{"formula": "amorphous-phase InGaZnO4", "case": "O atom (bonded to 3 In at 2.05 to 2.12 Å), sample 1, generated by quenching, no defect introduced", "xc": "DFT (r2SCAN)", "remark": "such values missed their lab check; a learned potential made the glass", "NQCC C_Q for ¹⁷O [MHz]": 4.90, "electric field gradient asymmetry parameter": 0.24}